crystal; system; theory; remark; nuclear quadrupole coupling constant C_Q of ¹⁷O [MHz]
a-InGaZnO4 cooled at a rate of 3 × 10¹² K/s; "O atom (bonded to 1 In and 2 Ga; to 1 In and 3 Ga without the defect; 3.46 Å from the defect) at an O vacancy (charge 0; the missing O was bonded to 3 In and 1 Zn; nearest metals In at 1.4 Å, In at 2.0 Å, In at 2.7 Å, Zn at 2.7 Å and Ga at 3.1 Å)"; LAK on r2SCAN geometries; "such values missed their lab check; a learned potential made the glass; it may ionize in a larger cell"; 4.80